First-principles data

At the HSE06 (partly with r²SCAN force constants) + T-matrix and Boltzmann transport level, substitutional hydrogen on the carbon site (H_C) in 4H-carborundum (4H polytype, quasi-cubic (k) C site, charge +1, H relaxed off the site, no free-carrier scattering, 1e20 defects/cm³, 300 K, relaxation-time approximation) (remark: the same calculation in r2SCAN missed its lab check on dopants that give free carriers; the defect's scattering is probably a little low; from a small supercell, whose images affect the defect strongly; rough, as an atom is too loosely held to be harmonic) shows a phonon frequency at 50% cumulative lattice thermal conductivity of 2.7 THz and a phonon mean-free-path threshold below which 50% of heat conduction occurs of 230 nm.